Calculated properties

crystal	functional	triplet above the ground state [eV]
C/O/Be co-doped hBN (C on B sites (0,0), (1,0), (1,1) and N sites (0,-1), (0,0), (1,1), O on N site (2,1), Be on B site (1,-1)) at a strain of (+3, −1)%	ΔSCF with r2SCAN	2.11